Formula  Symmetry  Case  Theory  Remark  Surface energy [J/m²]  experiment
15R-ZnS(11-20) surface  -  7.7 Å film  DFT (PBEsol)  doubtful: it includes the strain energy of another functional's geometry  0.48  -
NaPb3  Pm-3m  (111) surface, 16.8 Å film  PET-OMAD-S (machine-learned potential)  -  0.28  -
Al4Mg(010) surface  P-1, No. 2  18.8 Å film  DFT (PBEsol)  -  1.01  -
CuAuHf4(100) surface  C2/m, No. 12  22.9 Å film  DFT (PBE)  -  2.63  -
CuAuZr2Hf2(100) surface  C2/m, No. 12  22.5 Å film  PET-MAD-S 1.6 (machine-learned potential)  -  2.48  -
Sc3InN4  P4/mmm  (110) surface, 4.6 Å film  PET-OMAD-S (machine-learned potential)  -  1.14  -
bcc Fe  Im-3m  (111) surface, 8.9 Å film  WC  doubtful: it includes the strain energy of another functional's geometry  3.20  Fe (Im-3m): mean surface energy = 2 J/m² (rounded value)
GaInPt(110) surface  F-43m, No. 216  4.4 Å film  DFT (PBE)  -  0.74  -
WZrHf2C4(010) surface  C2/m, No. 12  6.4 Å film  r2SCAN meta-GGA  doubtful: it includes the strain energy of another functional's geometry  3.20  -
GaAlS3  C2/m  (100) surface, 7.6 Å film  DFT (PBE)  -  0.14  -
Ga2AsCl(100) surface  Pmn21, No. 31  7.9 Å film  r2SCAN+D3(BJ)  doubtful: it includes the strain energy of another functional's geometry  0.26  -
VPtNi  C2/c  (001) surface, 4.3 Å film  PET-OMat-S (machine-learned potential)  -  1.98  -